cubic copper (Fm-3m), Au_Cu at the ISF on the (111) plane by RPBE on r2SCAN geometries (remark: not checked against measurements) → E_seg at the site nearest the fault plane, negative for binding -0.009 eV
O in place of one N atom in the top plane of the TiN(100) surface by RPBE on rescaled rev-vdW-DF2 geometries (remark: the same calculation in rev-vdW-DF2 missed its lab check on pure metals; reference state: run without spin, though it may be magnetic) → segregation energy relative to the equivalent site 4.3 Å below the surface (negative if this site is favored) -0.53 eV
hexagonal gallium nitride (P6₃mc), O_N at the (10-10) IDB* inversion domain boundary, charge state +1 by r²SCAN (remark: not checked against measurements) → E_seg at the site nearest the fault plane, negative for binding -0.194 eV
hexagonal silicon carbide (P6₃mc), substitutional As on the Si site at the (4,1) stacking fault on the (0001) plane, 4H polytype, Zhdanov notation read towards the Si face, charge state +1 by r2SCAN (VASP) (remark: not checked against measurements; uncertain by about 0.005 eV from the potential step across the fault) → energy change on moving the guest from a bulk cubic site on its lower-energy side of the polar fault to the site nearest the fault plane (negative if bound) 0.089 eV, energy change on moving the guest from a bulk cubic site on its lower-energy side of the polar fault to the lowest-energy site near the fault (negative if bound) -0.004 eV
cubic zinc selenide (F-43m), Cl solute atom at an Se lattice site, coherent TB on (111),, rotation twin, q = +1 by HSE06 on r2SCAN geometries (remark: not checked against measurements) → dopant segregation energy at the site closest to the fault plane, taken from the side of the polar fault with the lower dopant energy, negative values meaning segregation is favored -0.011 eV
Co/Si-terminated CoSi(100) slab with Nb substituted for one of its top-layer Si atoms by rev-vdW-DF2 (remark: this method missed its lab check on pure metals) → segregation energy relative to the equivalent site 4.4 Å below the surface (negative if this site is favored) -0.35 eV
Mo (Im-3m), Au on Mo's site at the coherent twin boundary on (112) by r²SCAN (remark: not checked against measurements) → E_seg at the site nearest the fault plane, negative for binding -0.490 eV, segregation energy at the lowest-energy site near the fault (negative = bound) -0.548 eV
Au (Fm-3m), Zn on Au's site at the top of the slip by 1/6[11-2] on (111) by RPBE on r2SCAN geometries (remark: not checked against measurements) → E_seg at the site nearest the fault plane, negative for binding 0.002 eV, segregation energy at the lowest-energy site near the fault (negative = bound) -0.006 eV
cubic rhodium metal (Fm-3m), Ge_Rh at the ISF on the (111) plane by PBEsol on r2SCAN geometries (remark: not checked against measurements) → E_seg at the site nearest the fault plane, negative for binding -0.116 eV
cubic silver (Fm-3m), Si replacing Ag at the peak of the γ-surface path for a 1/6[11-2] displacement on (111) by r²SCAN (remark: not checked against measurements) → E_seg at the site nearest the fault plane, negative for binding -0.039 eV, change in fault energy per 1% of sites, estimated for a dilute random solid solution -1.7 mJ/m²
Si (Fd-3m), interstitial Cu at the intrinsic stacking fault on (111), charge +1 by r2SCAN (VASP) (remark: not checked against measurements) → ΔE_seg, most favourable site in the fault, negative values favouring segregation -0.068 eV
Ru (P63/mmc), Ir on Ru's site at the top of the slip by 1/3[1-100] on (0001) by PBEsol on r2SCAN geometries (remark: not checked against measurements; the reference site may not be converged) → E_seg at the site nearest the fault plane, negative for binding -0.069 eV